Relaxed structures from a DFT study of the aqueous cleavage of the Si-O bond of Si(OH)F2-OH by HF2⁻ with NH4⁺; 3 further explicit waters, its parts already together

They can include metastable forms and fragments. Learned potentials proposed many of the starting structures.

The reactants' complex (4 F, 13 H, 1 N, 5 O and 1 Si atoms, singlet), relaxed in B3LYP-D4 in a continuum of water:
24
pbc="F F F"
O 1.811 0.176 0.425
Si 2.234 1.305 -0.633
F 3.822 1.329 -0.854
F 1.938 2.711 0.08
O 1.572 1.235 -2.089
F -0.814 0.397 -2.311
F -0.615 -1.923 -2.298
N -2.041 1.3 -0.057
O -0.654 -2.304 2.072
O 1.024 -2.203 -0.106
O -0.386 0.457 2.079
H 1.537 -0.777 0.159
H 0.621 0.927 -2.203
H -0.721 -0.896 -2.319
H -1.469 1.029 0.776
H -2.983 0.903 0.028
H -1.587 0.946 -0.934
H -2.116 2.323 -0.101
H -1.568 -2.55 1.862
H -0.669 -1.326 2.185
H 0.459 -2.177 -0.907
H 0.395 -2.343 0.646
H 0.485 0.465 1.621
H -0.276 0.994 2.879

The products' complex (4 F, 13 H, 1 N, 5 O and 1 Si atoms, singlet), relaxed in B3LYP-D4 in a continuum of water:
24
pbc="F F F"
O 1.687 -0.601 0.764
Si 2.201 0.903 0.319
F 1.108 1.675 1.407
F 1.462 1.706 -0.906
O 1.26 -2.5 -1.141
F 3.301 0.243 -0.77
F 3.426 1.665 1.092
N -1.386 2.344 0.375
O -2.169 -0.303 -0.026
O -0.609 -0.907 2.158
O -0.876 -1.189 -2.214
H 0.89 -0.661 1.354
H 2.031 -2.549 -1.726
H -3.104 -0.554 -0.067
H -1.775 1.39 0.173
H -2.009 2.847 1.017
H -0.45 2.229 0.807
H -1.3 2.878 -0.496
H -1.746 -0.664 -0.853
H 1.503 -1.838 -0.447
H -1.245 -0.761 1.415
H -0.724 -1.835 2.412
H -1.383 -1.809 -2.76
H -0.095 -1.707 -1.888

An intermediate (4 F, 13 H, 1 N, 5 O and 1 Si atoms, singlet), relaxed in B3LYP-D4 in a continuum of water:
24
pbc="F F F"
O 2.211 -0.157 -1.432
Si 0.742 -0.209 -2.227
F 1.329 -1.354 -3.347
F 0.476 0.849 -3.45
O -0.512 -1.221 -1.771
F -1.116 1.795 2.685
F 0.154 0.954 -1.121
N -2.227 1.373 0.234
O 0.235 -0.111 2.44
O -1.216 -1.645 0.84
O 2.476 0.544 1.188
H 2.885 -0.754 -1.789
H 1.089 0.124 1.966
H -2.802 0.524 0.27
H -1.401 1.202 -0.371
H -2.786 2.144 -0.146
H -0.966 -1.504 -0.106
H -1.893 1.61 1.198
H -0.524 -2.069 -2.239
H -0.438 0.88 2.584
H -1.093 -2.594 0.997
H -0.275 -0.725 1.831
H 2.411 0.285 0.234
H 3.241 0.06 1.533

An intermediate (4 F, 13 H, 1 N, 5 O and 1 Si atoms, singlet), relaxed in B3LYP-D4 in a continuum of water:
24
pbc="F F F"
O 2.285 0.053 -1.522
Si 0.796 -0.211 -2.239
F 1.474 -1.313 -3.354
F 0.334 0.751 -3.483
O -0.289 -1.362 -1.692
F -0.933 1.987 2.688
F 0.122 0.911 -1.145
N -2.221 1.278 0.292
O 0.196 -0.09 2.44
O -1.454 -1.431 0.756
O 2.52 0.374 1.19
H 3.01 -0.464 -1.904
H 1.06 0.05 1.959
H -2.371 0.275 0.502
H -1.45 1.326 -0.397
H -3.073 1.709 -0.08
H -1.029 -1.485 -0.139
H -1.917 1.75 1.165
H -0.207 -2.223 -2.126
H -0.407 1.065 2.593
H -1.751 -2.328 0.97
H -0.371 -0.646 1.843
H 2.455 0.254 0.21
H 3.222 -0.231 1.473

An intermediate (4 F, 13 H, 1 N, 5 O and 1 Si atoms, singlet), relaxed in B3LYP-D4 in a continuum of water:
24
pbc="F F F"
O 1.747 -1.186 -0.905
Si 0.836 -0.313 -1.991
F -0.057 -1.667 -2.459
F 1.349 -0.114 -3.529
O -0.638 0.431 -1.524
F 1.633 1.093 -1.531
F -0.336 1.049 2.135
N 2.075 0.157 1.59
O -0.813 2.356 0.027
O -2.672 -0.853 -0.784
O -1.995 -0.926 1.808
H 1.534 -2.13 -0.855
H -0.611 1.904 0.911
H -1.34 -0.186 1.957
H 2.03 -0.392 0.706
H 1.105 0.519 1.838
H 2.718 0.946 1.463
H 2.43 -0.438 2.345
H -0.661 1.303 -0.908
H -0.132 3.035 -0.094
H -2.455 -0.951 0.188
H -2.74 -1.755 -1.133
H -1.482 -0.145 -1.31
H -1.526 -1.737 2.056
